Simulation summary

the gas-phase ion-pair formation e⁻ + CuCp2 → CuCp⁺ + Cp⁻ + e⁻ by PBE0-D3(BJ)//ωB97X-D3(BJ) (remark: not checked against measurements) -> thermochemical threshold at 0 K 7.79 eV
NF3 adsorbed on amorphous Si3N4 with 4.3 NH2 and 4.3 NH per nm², coverage 0.86 per nm², reacted: split into N2 (with N from the surface, unbound), 2 × F (on Si) and HF (with H from the surface, unbound), 3 F-N bonds opened by HSE06-D3//r²SCAN+rVV10 (remark: not checked against measurements; one small patch, and a learned potential made the glass; the surface is metastable, as it has a lower form; other products may be lower) -> reactive adsorption energy from the gas (negative if exothermic) -8.37 eV
NiAl(110) surface carrying 8.7 adsorbed bromine atoms per nm², with no adsorbates beforehand, lateral cell area of 0.92 nm² by RPBE//r²SCAN+rVV10 (remark: r2SCAN+rVV10 missed its lab check on level shifts) -> φ 4.45 eV, work function change relative to the unmodified surface -0.17 eV
dissociative electron attachment to gas-phase CH$_2$Br$_2$ yielding CHBr$_2$⁻ + H by r²SCAN-D4//ωB97X-D3(BJ) (remark: not checked against measurements) -> thermochemical threshold at 0 K 2.33 eV
GaN, (V$_{\mathrm{N}}$ + Si$_{\mathrm{Ga}}$) complex, μ$_{tot}$(q = +3) = 1 μB, μ$_{tot}$(q = +2) = 0 μB, q = +2 in a metastable atomic configuration by DD-r²SCAN (remark: one charge is never the lowest (negative U); the pair isn't bound at some charges; such values missed their lab check) -> relaxation energy in charge state +3, from the equilibrium geometry of charge state +2 0.93 eV, electron–phonon coupling strength (Huang–Rhys factor) in charge state +3, from the geometry of charge state +2 37, effective phonon energy at charge +3, +3/+2 configuration coordinate 22 meV, relaxation energy in charge state +2, from the equilibrium geometry of charge state +3 1.02 eV, electron–phonon coupling strength (Huang–Rhys factor) in charge state +2, from the geometry of charge state +3 37, effective phonon energy at charge +2, +3/+2 configuration coordinate 25 meV
Si dangling bond (backed by three N) with P in place of the Si near the interface of Si3N4 on the polar faces of GaN, Si$_3$N$_4$/GaN interface #2 (N-polar, (000$\bar{1}$)), 1.0 Å on the amorphous Si$_3$N$_4$ side by HSE06 hybrid DFT (remark: one site in one model; a metastable level; this method missed its lab check) -> thermodynamic charge-state transition energy (+1/0) from the valence band top of GaN 1.40 eV
HfZrO$_4$ (space group Pc), (V$_{\mathrm{Hf}}$ + W$_{\mathrm{Hf}}$) complex, ordered alloy, lowest-energy configuration for each charge state by DD-r²SCAN (remark: the supercell may bias an open shell's anisotropy; not checked against measurements) -> slope of defect formation energy vs. (001) biaxial tensile strain, charge state -3, Fermi level at VBM -46 meV/%, slope of defect formation energy vs. tensile strain, uniaxial stress along [100], charge -3, Fermi level at the valence band edge 40 meV/%
gas-phase dissociative electron attachment e⁻ + n-Si4H10 → SiH3SiH2SiH2⁻ + SiH3, parent molecule: tetrasilane by B2GP-PLYP-D3(BJ)//ωB97X-D3(BJ) (remark: not checked against measurements) -> thermochemical threshold at 0 K 1.28 eV
Cu at the (10$\bar{1}$1)[1$\bar{2}$10] symmetric tilt grain boundary in hcp Ru, substitutional solute on the Ru site, 1.52 atoms nm⁻² by LAK + Landauer transport (remark: the same calculation in r2SCAN missed its lab check on pure metals' clean boundaries; may not be converged) -> excess specific resistance relative to the clean boundary 0.137 fΩ m², resistance-area product 0.425 fΩ m², mean electron reflection probability 40.9 %, G/A (Landauer) 0.9628 ×10¹⁵ S/m²
reaction BH$_2$(NCO)(g) + e⁻ → BH(NCO)(g) + H⁻(g) by PBE0-D3(BJ)//ωB97X-D3(BJ) (remark: not checked against measurements) -> thermochemical threshold at 0 K 3.58 eV
pristine tungsten (110) substrate, C atom (bonded to 3 H and O; one of 4 alike) of intact adsorbed Hf(OMe)4, surface coverage 0.88 nm⁻² by r²SCAN ΔSCF on r²SCAN+rVV10 geometries (remark: its lab check passed, but had no case like this) -> carbon 1s electron binding energy below the Fermi level after calibration against a single experimental peak 286.08 eV
N2 adsorbed on Si-terminated IrSi(011) (axes b < a < c) by r²SCAN+rVV10//rev-vdW-DF2 (remark: the same calculation in rev-vdW-DF2 missed its lab check) -> adsorption energy ΔE$_{ads}$ (exothermic negative) -0.15 eV, formation energy with NH$_3$(g) and H$_2$(g) as reference states 1.84 eV
gaseous CH2(SiCl3)2⁻, doublet, anion of: bis(trichlorosilyl)methane by ωB97X-D3(BJ) -> maximum Hirshfeld spin population on a single Cl atom 0.18, min. Hirshfeld spin on one Si atom 0.01, maximum Hirshfeld spin population on a single Si atom 0.54, Hirshfeld spin population on the CH$_2$ group 0.03
bare RuAl(110), surface Ru atom (bonded to 6 Al and 4 Ru, and to Cl of the adsorbate; level with the adsorbate-free surface's top heavy atom; one of 2 alike) beside reacted MoCl5 (split into Cl4Mo (on Al and Ru) and Cl (on Al and Ru)), coverage 1.00 per nm² by RPBE ΔSCF on r²SCAN+rVV10 geometries (remark: its lab check passed, but had no case like this; other products may be lower) -> Ru 3d5/2 core-level shift with respect to the substrate line -0.06 eV
amorphous Ga-Zn-O with Ga:Zn = 1:1, Ga atom (with a share of the trapped electrons; neighbours O at 1.88, 1.91 and 2.00 Å; nearest metal Zn at 2.38 Å; 1.34 Å from the defect) at an O vacancy holding one H (charge -1; as H on metal; the missing O was bonded to 2 Ga and 2 Zn; nearest metals Ga at 1.3 Å, Zn at 1.8 Å, Zn at 2.1 Å, Zn at 3.2 Å and Zn at 3.4 Å) by HSE06 ΔSCF on r²SCAN geometries (remark: not checked against measurements; a learned potential made the glass; metals trap two of the electrons, and in HSE06 such forms are almost never as stable as charge +1; without the cell's charged background, about 0.2 eV higher per unit of positive charge) -> Ga 2p core-level binding energy shift relative to the Ga average in the defect-free film -1.04 eV
gaseous Ru(EtCp)(dmpd), name: (2,4-dimethylpentadienyl)(ethylcyclopentadienyl)ruthenium (DER) by ωB97X-D3(BJ) -> ZPE 8.311 eV